{"formula": "sapphire (Al2O3)", "case": "vacancy on the Al sublattice paired with a Hf-on-Al substitution, charge +2, spin 2, about C1 symmetry, nucleus: Al with 6 O at 1.82 to 1.95 Å, 1.95 Å from the atom with the most spin, mean of 2 alike", "xc": "PBEsol on HSE06 geometries", "remark": "the ground state is unsure; the isotropic part lacks core polarization", "isotropic ²⁷Al HFCC [MHz]": -7.52, "²⁷Al anisotropic hyperfine constant b (A∥ = a + 2b) [MHz]": -0.30}
{"formula": "2H-AlN", "case": "Ti-on-Al substitution paired with a Li-on-Al substitution, charge -2, spin 1/2, about Cs symmetry, nucleus: Al with 4 N at 1.86 to 1.92 Å, 3.26 Å from the atom with the most spin, mean of 2 alike", "xc": "HSE06", "remark": "the isotropic part lacks core polarization", "isotropic ²⁷Al HFCC [MHz]": 10.5, "²⁷Al anisotropic hyperfine constant b (A∥ = a + 2b) [MHz]": 0.90}